Computed values

formula & symmetry & case & functional & remark & calculated bandgap [eV] \\
\hline
TlNiAlF6 & P312 & +3.6% biaxial strain in the (0001) plane, other dimensions held & WC & - & 1.59 \\
TiSSe & I2_12_12_1 & +1% uniaxial strain along [010] & GFN1-xTB (tight binding) & doubtful: it relaxed to a cell whose proportions differ from the given one's by over 8% & 0.92 \\
Eu2H3F & P-3m1 & - & hybrid DFT (HSE06) & doubtful & 1.10 \\
Zr2Pt2Se5Te3 & P3m1 & +2.4% biaxial strain in the (0001) plane & DFT-LDA & - & 0.00 \\
TaNb3N4 & P2_1/m & - & DFT (r2SCAN) & - & 0.00 \\
C5H6O2 & P2_1/c & - & rVV10 & - & 2.70 \\
RbBrI6 & R-3m & on the lattice of KBrI6 & DFT (PBEsol) & - & 0.79 \\
SrPtO3 & P6_322 & - & GW (G0W0 from r²SCAN) & - & 4.11 \\